Calculated properties

CoPtCu$_2$ (space group No. 99)
functional: MS-B86bl
density of electronic states g(E) within roughly 0.4 eV on either side of the Fermi level: 0.583 states/eV per atom
spin polarization around the Fermi energy: -29.27 %
largest single-site spin moment (m$_{max}$): 1.903 μB

Ti2FeRh5B2 (space group P4/mbm), neutral Rh vacancy (4-fold site), 40-atom cell
functional: HSE
density of electronic states g(E) within roughly 0.4 eV on either side of the Fermi level: 0.290 states/eV per atom
largest single-site spin moment (m$_{max}$): 3.520 μB

Mg$_4$CuZn(100) slab (space group No. 97), slab thickness = 13.1 Å
functional: r²SCAN+D3(BJ)
density of electronic states g(E) within roughly 0.2 eV on either side of the Fermi level: 0.405 states/eV per atom

Ti3S (space group Cmcm)
functional: r²SCAN
a-axis length: 3.346 Å
b: 9.341 Å
lattice parameter c: 7.681 Å

LiBC$_2$O$_4$F$_2$ (space group No. 63), neutral vacancy on the O sublattice (site 1 of 2), periodic cell with 40 atoms
functional: B3PW91
calculated widest gap in the density of states around E$_F$: 3.922 eV
calculated occupied-unoccupied gap: 3.922 eV

Pt$_4$Ni$_3$Cu$_9$ (space group No. 38), neutral vacancy on the Ni sublattice (next to 7 Cu, 1 Ni and 4 Pt), 32-atom simulation cell, with respect to the elemental phases
functional: r²SCAN
energy of formation: 1.06 eV

PtCoO$_2$ delafossite, substitutional Ni on the Co site, 25% Ni substitution
functional: GGA-PBEsol
remark: doubtful
density of electronic states g(E) within roughly 0.4 eV on either side of the Fermi level: 0.354 states/eV per atom

Ta3N5 (space group Cmcm), V substituting for Ta (site 2 of 2), 1 in 18
functional: GGA-PBEsol
substitutional energy: 1.51 eV

Au7ZnIn2Sb2 (space group Fmmm)
functional: optB88-vdW
density of electronic states g(E) within roughly 0.4 eV on either side of the Fermi level: 0.371 states/eV per atom

In$_3$Se (space group No. 166)
functional: GGA-PBEsol
density of electronic states g(E) within roughly 0.4 eV on either side of the Fermi level: 0.385 states/eV per atom

rock-salt KCl (space group Fm-3m), O substituting for Cl, 25% O
functional: HSE
remark: doubtful: the run may have ended in a false, metastable or unconverged electronic or spin state
calculated widest gap in the density of states around E$_F$: 2.383 eV
calculated occupied-unoccupied gap: 2.383 eV
experiment: undoped KCl (Fm-3m): band gap = 8.4 eV (direct)

ordered Sc$_{1.5}$In$_{0.5}$N (space group No. 194), substitutional As on the N site, 1/12 substitution
functional: r²SCAN
substitutional energy: 3.24 eV

Al2NP (space group Cm), Si substituting for P (site 1 of 2), 1 in 8
functional: r²SCAN
a-axis length: 11.48 Å
b: 3.399 Å
lattice parameter c: 6.142 Å
average nearest-neighbor distance at the 4-coordinate dopant site: 2.381 Å
relative change in mean atomic volume: 0.204 %

BaZn$_2$Al (space group No. 166), neutral antisite Zn on the Al sublattice, periodic cell with 32 atoms
functional: r²SCAN
density of electronic states g(E) within roughly 0.4 eV on either side of the Fermi level: 0.596 states/eV per atom

B2 PdCu (space group No. 221), substitutional As on the Pd site, 1/16 substitution
functional: WC
remark: doubtful
density of electronic states g(E) within roughly 0.4 eV on either side of the Fermi level: 0.721 states/eV per atom

H$_2$CuFe$_2$As$_2$O$_{10}$ (space group No. 2), neutral interstitial Cu, 34-atom simulation cell, with respect to the elemental phases
functional: r²SCAN+rVV10
remark: not the ground state; doubtful: it includes the strain energy of another functional's geometry
energy of formation: 0.64 eV

VCr2 (space group I4/mmm)
functional: HSE
remark: doubtful: it includes the strain energy of another functional's geometry
formation energy: 0.58 eV per atom

rammelsbergite (nickel diarsenide)
functional: GGA-PBEsol
density of electronic states g(E) within roughly 0.2 eV on either side of the Fermi level: 0.409 states/eV per atom

CsCdCl$_2$Br (space group No. 123), substitutional S on the Cl site, 1/12 substitution
functional: WC
calculated widest gap in the density of states around E$_F$: 0.397 eV
calculated occupied-unoccupied gap: 0.340 eV

CuSnSb(11$\bar{2}$0) slab (space group No. 156), slab thickness = 10.1 Å
functional: HSE
remark: doubtful: it includes the strain energy of another functional's geometry
surface energy σ: 0.47 J/m^2

Lu$_4$PdAuCu$_2$ (space group No. 6)
functional: r²SCAN
ρ$_{calc}$: 11.30 g/cm³
average nearest-neighbor distance: 2.802 Å
a-axis length: 5.373 Å
b: 4.451 Å
lattice parameter c: 6.945 Å
lattice angle β of the conventional cell: 90.57 deg

In2GeGa2Te5 (space group Cm), Pb substituting for Ga (site 2 of 2), 1 in 6
functional: GGA-PBEsol
substitutional energy: -0.02 eV

Cu$_2$MoCl$_6$, neutral vacancy on the Cl sublattice in a sheet, periodic cell with 36 atoms
functional: r²SCAN
calculated widest gap in the density of states around E$_F$: 1.173 eV
calculated occupied-unoccupied gap: 0.028 eV

Ti$_6$CoCu$_5$ (space group No. 12)
functional: r²SCAN
density of electronic states g(E) within roughly 0.4 eV on either side of the Fermi level: 0.879 states/eV per atom
spin polarization around the Fermi energy: 20.61 %
largest single-site spin moment (m$_{max}$): 1.514 μB